{"compound": "cubic MoMnSb", "space_group": "F4̄3m", "method": "r²SCAN", "log moment slope with log volume": 28.3, "hydrostatic bulk modulus [GPa]": 153}
{"compound": "tetragonal TaMn₂Ga₅", "space_group": "I4/mmm", "method": "r²SCAN", "log moment slope with log volume": 1.20, "hydrostatic bulk modulus [GPa]": 109}
{"compound": "orthorhombic Ba₆Sb₃O", "space_group": "Cmc2₁", "method": "r²SCAN+rVV10", "log moment slope with log volume": -0.40, "hydrostatic bulk modulus [GPa]": 25.0}
{"compound": "tetragonal GdScGeH", "space_group": "I4/mmm", "method": "r²SCAN", "log moment slope with log volume": 0.03, "hydrostatic bulk modulus [GPa]": 77.4}
{"compound": "CaTiMo(PO4)3", "space_group": "R3c", "method": "r²SCAN+U", "log moment slope with log volume": 0.07, "hydrostatic bulk modulus [GPa]": 126}
{"compound": "orthorhombic V₅NiRh₆", "space_group": "Immm", "method": "r²SCAN", "log moment slope with log volume": 5.55, "hydrostatic bulk modulus [GPa]": 239}
{"compound": "tetragonal CrNi₄", "space_group": "I4/m", "method": "r²SCAN", "log moment slope with log volume": 1.92, "hydrostatic bulk modulus [GPa]": 200}
{"compound": "tetragonal Co₈Pt", "space_group": "I4/mmm", "method": "r²SCAN", "log moment slope with log volume": 0.46, "hydrostatic bulk modulus [GPa]": 197}
{"compound": "rhombohedral AgMn₃Sn₂S₈", "space_group": "R3m", "method": "r²SCAN", "log moment slope with log volume": 0.28, "hydrostatic bulk modulus [GPa]": 68.5}
{"compound": "tetragonal TaCo₃In₂", "space_group": "P4/mmm", "method": "r²SCAN", "log moment slope with log volume": 1.56, "hydrostatic bulk modulus [GPa]": 148}
{"compound": "tetragonal Ti₅Pt₄Ga", "space_group": "P4/mmm", "method": "r²SCAN", "log moment slope with log volume": 1.05, "hydrostatic bulk modulus [GPa]": 183}
{"compound": "orthorhombic V₂FeCoP₂", "space_group": "Pmc2₁", "method": "r²SCAN", "log moment slope with log volume": 11.1, "hydrostatic bulk modulus [GPa]": 210}
{"compound": "Ni3MoTe4", "space_group": "P-43m", "method": "r²SCAN", "log moment slope with log volume": 0.18, "hydrostatic bulk modulus [GPa]": 45.5}
{"compound": "tetragonal Sc₃AuIn₂", "space_group": "P4/mmm", "method": "r²SCAN", "log moment slope with log volume": -0.02, "hydrostatic bulk modulus [GPa]": 80.2}
{"compound": "orthorhombic V₃NiIr₂", "space_group": "Cmmm", "method": "r²SCAN", "log moment slope with log volume": 10.1, "hydrostatic bulk modulus [GPa]": 252}
{"compound": "Cr2ZrS4", "space_group": "C2/m", "method": "r²SCAN", "log moment slope with log volume": 0.94, "hydrostatic bulk modulus [GPa]": 76.7}
{"compound": "cubic La₂₁Mn₈Sn₇C₁₂", "space_group": "Fm3̄m", "method": "r²SCAN", "log moment slope with log volume": 1.64, "hydrostatic bulk modulus [GPa]": 62.3}
{"compound": "tetragonal MnNi₄Pt₄", "space_group": "I4/mmm", "method": "r²SCAN", "log moment slope with log volume": 0.81, "hydrostatic bulk modulus [GPa]": 215}
{"compound": "orthorhombic Mo₂O₃F", "space_group": "Cmcm", "method": "r²SCAN+U", "log moment slope with log volume": 0.28, "hydrostatic bulk modulus [GPa]": 188}
{"compound": "3R-NbSe₂", "method": "r²SCAN+rVV10", "log moment slope with log volume": 0.80, "hydrostatic bulk modulus [GPa]": 35.1, "lab value": "NbSe2 (P63/mmc): bulk modulus = 41 GPa"}
{"compound": "orthorhombic Co₆Ga₅Ge", "space_group": "Cmmm", "method": "r²SCAN", "log moment slope with log volume": 1.88, "hydrostatic bulk modulus [GPa]": 186}
{"compound": "tetragonal YZrBi", "space_group": "P4/nmm", "method": "r²SCAN+rVV10", "log moment slope with log volume": 2.61, "hydrostatic bulk modulus [GPa]": 81.4}
{"compound": "cubic Ni₂Pd", "space_group": "Fd3̄m", "method": "r²SCAN", "log moment slope with log volume": 0.53, "hydrostatic bulk modulus [GPa]": 197}
{"compound": "orthorhombic V₄CrIr", "space_group": "Cmmm", "method": "r²SCAN", "log moment slope with log volume": 23.4, "hydrostatic bulk modulus [GPa]": 188}